Calculated properties

formula & space group & theory & remark & top zone-centre optical mode [cm-1] \\
\hline
CdH$_6$Sr$_2$ & I4/mmm, No. 139 & SevenNet-l3i5 (machine-learned potential) & doubtful: it relaxed to a cell whose proportions differ from the given one's by over 8%; without LO-TO splitting & 1150 \\